Ag5S3 (I4/m)
functional: r2SCAN+rVV10
net magnetization: 0.00 Bohr magnetons per atom

tetragonal Ca$_2$MgMn$_2$P$_2$O$_2$(1 0 5) slab (I4/mmm)
functional: r2SCAN
remark: perhaps lowered by a distortion
specific surface energy: 1.25 J m⁻²

Mg15Mo4O21 (C2/m)
functional: r2SCAN+U
V/N: 10.1 Å³/atom

hexagonal Zr$_3$Fe$_2$CoSn$_3$ (P-62m)
functional: r2SCAN
mass per unit volume: 8.24 g/cc
energy above the lowest-energy combination of other phases: 132 meV atom⁻¹
atomization energy per atom: 4.87 eV/atom
total density of states (TDOS) at E$_F$: 0.41 per eV per atom

triclinic Ni$_2$AlZr$_2$N$_5$ (P1)
functional: r2SCAN
theoretical band gap E$_g$: 0.09 eV

NbF4 (I4/mmm)
functional: r2SCAN+rVV10
mass per unit volume: 4.29 g/cc
atomization energy per atom: 5.31 eV/atom
observed: density = 4.13 g/cm³ (tetragonal, X-ray density)

trigonal Fe$_4$Al$_2$O$_9$(10-10) slab (P-3c1)
functional: r2SCAN
specific surface energy: 1.59 J m⁻²

tetragonal AgZn$_2$FeTe$_4$ (I-42m)
functional: r2SCAN+rVV10
net magnetization: 0.00 Bohr magnetons per atom

B1 barium oxide
functional: AFQMC on cohesion (against r2SCAN)
AFQMC correction to E$_{coh}$: -0.09 eV/atom

tetragonal TiV$_4$CrGa$_2$ (P4$_2$/mcm)
functional: r2SCAN
V/N: 14.3 Å³/atom

monoclinic Mg$_4$V$_3$O$_7$ (C2/m)
functional: r2SCAN+U
compression modulus: 174 GPa

YPt7Al4 (I4/mmm)
functional: r2SCAN
modulus of elasticity in shear: 47 GPa
Young's modulus E: 130 GPa

monoclinic Na$_5$RuO$_4$ (C2/m), double counting: following, bands: pbesol, kelvin: 1200
functional: PBEsol+DMFT at 1200 K
relative DMFT spectral weight of the magnetic ions at the poorer gap edge (taken as 0 for no gap or a gap set by a wide band): 65 %

orthorhombic V$_2$Mn$_2$Fe$_2$Si$_5$ (Ibam)
functional: r2SCAN
formation energy per atom: -0.41 eV/atom

cubic Y$_4$RhPt$_6$Ge$_6$ (Im-3m)
functional: revTPSS
net magnetization: 0.00 Bohr magnetons per atom

monoclinic TiWO$_5$ (P2$_1$/c)
functional: r2SCAN
mass per unit volume: 6.58 g/cc
energy above the lowest-energy combination of other phases: 29 meV atom⁻¹
atomization energy per atom: 6.56 eV/atom

TiMo6Co (R-3m)
functional: r2SCAN
theoretical band gap E$_g$: 0.00 eV

rhombohedral Cu$_4$ZrO$_4$ (R-3m)
functional: r2SCAN
net magnetization: 0.00 Bohr magnetons per atom

tetragonal ScHf$_4$CoPd$_{14}$ (P4/m), double counting: fixed, bands: pbesol, kelvin: 600
functional: PBEsol+DMFT at 600 K with a fixed double counting
relative DMFT spectral weight of the magnetic ions at the poorer gap edge (taken as 0 for no gap or a gap set by a wide band): 0.00 %

hexagonal TiNb$_3$Be$_2$B$_6$ (P6/mmm)
functional: r2SCAN
net magnetization: 0.00 Bohr magnetons per atom

monoclinic Fe$_2$WO$_6$ (Cc)
functional: r2SCAN+U
net magnetization after relaxing the spin orientations: 0.00 T
net magnetisation per magnetic atom with non-collinear spins allowed: 0.00 μ_B

hexagonal LiInGe$_2$ (P6$_3$/mmc)
functional: r2SCAN
V/N: 21.7 Å³/atom

NiBe2 (I4/mmm)
functional: r2SCAN
mass per unit volume: 5.01 g/cc
atomization energy per atom: 4.40 eV/atom
total density of states (TDOS) at E$_F$: 0.293 per eV per atom

monoclinic GdIn$_3$O$_6$ (C2)
functional: r2SCAN
V/N: 13.8 Å³/atom